| Formula | Symmetry | System | Theory | Remark | Result | lab value |
|---|---|---|---|---|---|---|
| Ga7AlAs8 | Cmm2 | Ge substituting for As (site 1 of 4), 1 in 16 | r2SCAN | - | length of lattice vector a 7.989 angstrom; b 16.05 angstrom; c-axis lattice parameter 5.682 angstrom; average nearest-neighbor distance at the 4-coordinate dopant site 2.420 angstrom; per-atom volume change ΔV/V_0 0.087 % | - |
| trigonal La₃BiS₂ | No. 164 | - | PBEsol | - | compression modulus 74 GPa | - |
| monoclinic TaNb₃As₂P₂ | No. 5 | neutral vacancy on the arsenic sublattice (site 2 of 2), 32 atoms per supercell, pure elements as reference | rev-vdW-DF2 | doubtful: it includes the strain energy of another functional's geometry | defect formation enthalpy ΔH_f 3.91 eV | - |
| monoclinic ZrSnSe₄ | No. 11 | free-standing 2D crystal, 1 ML | HSE06+D3 | - | mean nearest-neighbour distance 2.662 angstrom; z_max − z_min of the atomic positions 3.356 angstrom; length of lattice vector a 3.791 angstrom; b 13.23 angstrom | - |
| trigonal Au₅CuSn₆ (11-20) surface | No. 162 | 11.2 Å slab | HSE06 | - | electronic DOS in a window of about ±0.2 eV centered on the Fermi energy 0.334 states/eV per atom | - |
| triclinic Ga₈As₅SeSb₂ | No. 1 | two solute atoms near each other | r2SCAN+D3(BJ)-ATM | doubtful: it includes the strain energy of another functional's geometry | pair association energy (negative favors association) 0.167 eV | - |
| trigonal Pt₂AgS₃ | No. 164 | neutral platinum antisite on the silver site, 36 atoms per supercell, pure elements as reference | PBEsol | - | defect formation enthalpy ΔH_f 0.94 eV | - |
| triclinic In₂GaAl₃Sb₆ | No. 1 | germanium at the aluminum position (site 1 of 2), 1 out of 9 | BEEF-vdW | doubtful: it includes the strain energy of another functional's geometry | substitution energy E_sub 0.85 eV | - |
| monoclinic In₂AlAs₃ | No. 5 | - | r2SCAN+D3(BJ) | - | average volume per atom 26.1 A^3/atom | - |
| tetragonal IrRh₄Al₅ (101) surface | No. 123 | 11.7 Å slab | LDA | - | computed band gap 0.00 eV | - |
| Sc8CS4 | R-3m | Zr substituting for Sc (4-fold site), 3.12% Zr | r2SCAN | - | length of lattice vector a 7.053 angstrom; c-axis lattice parameter 17.22 angstrom; average nearest-neighbor distance at the 4-coordinate dopant site 2.539 angstrom; per-atom volume change ΔV/V_0 -0.084 % | - |
| monoclinic Ga₃AlBAs₅ (010) surface | No. 8 | 7.7 Å slab | r2SCAN | - | computed E_g (direct) 1.175 eV | - |
| HfZrNbN2 | R3m | B substituting for N (next to 3 Hf and 3 Zr), 12.5% B | AM05 | - | electronic DOS in a window of about ±0.4 eV centered on the Fermi energy 0.386 states/eV per atom | - |
| tetragonal BaCu₂InS₄ | No. 121 | aluminum at the indium position, 1 out of 4 | r2SCAN | - | length of lattice vector a 6.500 angstrom; c-axis lattice parameter 8.322 angstrom; average nearest-neighbor distance at the 4-coordinate dopant site 2.272 angstrom; per-atom volume change ΔV/V_0 -1.416 % | - |
| tetragonal ordered Ba₀.₅Sr₁.₅Zn | No. 99 | lanthanum at the strontium position (13-fold site), 1 out of 12 | MS-B86bl | doubtful: it includes the strain energy of another functional's geometry | substitution energy E_sub 0.02 eV | - |
| triclinic Nb₂W₂S₅Se₃ | No. 1 | - | PBEsol+DMFT | - | largest screened d-shell local moment in the paramagnetic phase 0.227 μ_B; instantaneous d-shell moment (maximum over sites) 1.693 μ_B | - |
| hexagonal SrPtGa (11-20) surface | No. 187 | 10.8 Å slab | r2SCAN | - | surface energy 0.92 J/m² | - |
| tetragonal Ti₄Rh₅Al | No. 123 | - | PBEsol | without LO-TO splitting | ω_max(Γ) 348 cm^-1 | - |
| orthorhombic Sr₈MgIn₂ | No. 71 | - | r2SCAN+SOC | - | electronic DOS in a window of about ±0.4 eV centered on the Fermi energy 0.795 states/eV per atom | - |
| monoclinic Sc₅SeS₅ | No. 12 | - | PET-OMAD-S (machine-learned potential) | - | frequency of the lowest Γ-point optical mode (negative values denote imaginary frequencies) 99.57 cm^-1 | - |
| akimotoite (magnesium metasilicate) | No. 148 | lead at the silicon position, 1 out of 8 | HSE06 | - | computed widest DOS gap near the Fermi level E_F 5.239 eV; computed E_gap (HOMO-LUMO) 5.239 eV | undoped MgSiO3 (enstatite, Pbca): band gap = 8.8 eV (300 K, normal-incidence specular reflectance) |
| monoclinic La₅Ga₂ (100) surface | No. 15 | 8.0 Å slab | mBEEF | doubtful: it includes the strain energy of another functional's geometry | surface energy 0.75 J/m² | - |
| tetragonal Sc₂CrPt₉ | No. 123 | manganese at the scandium position, 1 out of 4 | PBEsol+DMFT | - | largest screened d-shell local moment in the paramagnetic phase 3.957 μ_B; instantaneous d-shell moment (maximum over sites) 4.058 μ_B | - |
| tetragonal Mg₄Cd₄S₄Te₃Se | No. 139 | - | PET-MAD-S 1.6 (machine-learned potential) | - | average volume per atom 22.8 A^3/atom | - |